DFT results

- stannite copper zinc tin sulfide, Zr substituting for Sn (Zr_Sn), 1 in 4: rev-vdW-DF2 (remark: doubtful: it includes the strain energy of another functional's geometry) substitution energy -2.9 eV
- AgPt3Sc4 (space group R-3m), W substituting for Sc (W_Sc) (8-fold site), 1 in 16: r²SCAN+SOC (remark: doubtful: it includes the strain energy of another functional's geometry) substitution energy 3.5 eV
- Zn2MoHf2 (space group Cmmm), Ti substituting for Mo (Ti_Mo), 1 in 7: DFT (r2SCAN) substitution energy 0.0 eV
- Al12Ga3Zn (space group P4/mmm), Ge substituting for Al (Ge_Al) (site 3 of 5), 1 in 24: DFT (r2SCAN) substitution energy 0.7 eV
- PdScGe (space group P31m), Si substituting for Ge (Si_Ge) (next to 6 Pd and 3 Sc), 1 in 9: DFT (PBEsol) substitution energy -0.3 eV
- β-zinc diphosphide, Au substituting for P (Au_P) (site 4 of 4), 1 in 16: MS1 (remark: doubtful: it includes the strain energy of another functional's geometry) substitution energy 1.7 eV
- HgMgS2 (space group P1), Ag substituting for Mg (Ag_Mg) (site 1 of 2), 1 in 8: PET-OMAD-S (machine-learned potential) substitution energy 3.2 eV
- SiC (space group P3m1), Re substituting for Si (site 1 of 5), 1 in 20: DFT (PBEsol) substitution energy 4.8 eV
- γ-MoC (space group P-6m2), Bi substituting for Mo, 1 in 18: hybrid DFT (HSE06) substitution energy 8.0 eV
- Mg2B (space group P-3m1), C substituting for B (C_B), 1 in 18: DFT (r2SCAN) substitution energy 0.7 eV
- BiTa3K4O12 (space group Im-3m), Mo substituting for Ta (Mo_Ta), 1 in 6: DFT (PBEsol) substitution energy 3.0 eV
- Ruddlesden–Popper Ti2Sr3O7 (space group I4/mmm), Pb substituting for Sr (Pb_Sr) (12-fold site), 1 in 12: r²SCAN+rVV10 (remark: doubtful: it includes the strain energy of another functional's geometry) substitution energy 4.7 eV
- HfTaS2Se2 (space group C2/m), Br substituting for S, 1 in 12: rVV10 substitution energy -0.2 eV
- ZnNiIrBa (space group R3m), Mg substituting for Zn (Mg_Zn), 1 in 8: PET-OMAD-S (machine-learned potential) substitution energy 0.6 eV
- monoclinic wolframite scandium niobate, vanadium substituting for Sc, 1 in 4: DFT (PBEsol) substitution energy 3.9 eV
- LaY2Ir7Cu2 (space group C2/m), Sc substituting for Y, 1 in 6: DFT (r2SCAN) substitution energy 0.2 eV
- Au2Pd3Ca (space group P6/mmm), Sr substituting for Ca (Sr_Ca), 1 in 6: DFT (PBEsol) substitution energy -0.2 eV
- Hf6O (space group R-3), V substituting for Hf, 1 in 24: r²SCAN+SOC (remark: doubtful: it includes the strain energy of another functional's geometry) substitution energy 1.2 eV
- CrLaS3 (space group Pnma), Sb substituting for S (Sb_S) (next to 2 Cr), 1 in 24: DFT (r2SCAN) substitution energy 3.1 eV
- IrGe4 (space group P3121), Re substituting for Ge (site 2 of 3), 1 in 24: hybrid DFT (HSE06) substitution energy 2.6 eV
- In3Y9N2 (space group P-3m1), Cl substituting for N (Cl_N), 1 in 4: hybrid DFT (HSE06) substitution energy 2.0 eV
- akimotoite (magnesium metasilicate), Ru substituting for Si (Ru_Si), 1 in 14: r²SCAN+D3(BJ) substitution energy 6.5 eV
- ZrS (space group P4/nmm), Br substituting for S, 1 in 16: r²SCAN+rVV10 substitution energy 2.1 eV
- TiWSiC3 (space group P3m1), N substituting for C (N_C) (next to 1 Ti and 3 W), 1 in 12: DFT (LDA) (remark: doubtful: it includes the strain energy of another functional's geometry) substitution energy -2.8 eV